Calculated properties

We ran GGA-PBEsol on Fe7Pt2Co5 (P4/mmm) (P = 12 GPa) and found that its atomic volume is 11.1 Å³ per atom.